First-principles data

cyclo[C(CHCH)CCHCHCHCH](ads) + O(ads) → cyclo[C(CCH)CCHCHCHCH](ads) + OH(ads) on Ru(10-15); r²SCAN+rVV10//rev-vdW-DF2 (remark: not checked against measurements); reaction energy with each species adsorbed separately: 0.00 eV
reaction Mo((CH3)3CN)2Cl2* → Mo(CH3C(CH2)(CH3)N)((CH3)3CN)Cl2* + H* on Mo(110) precovered with 6.8 N per nm², periodic surface cell of 1.75 square nanometres; RPBE//rev-vdW-DF2 (remark: this method puts whole depositions too far uphill; the surface itself rearranges; the layer rearranges into a higher form than its reference, and a lower one may exist; it may split as it lands); reaction energy with each species adsorbed separately: -0.05 eV